DFT results

strained W (glide −1%, normal +1%) by VASP (PBE) with frozen cores (remark: counted from the easy core) → energy of the hard dislocation core 145 meV per b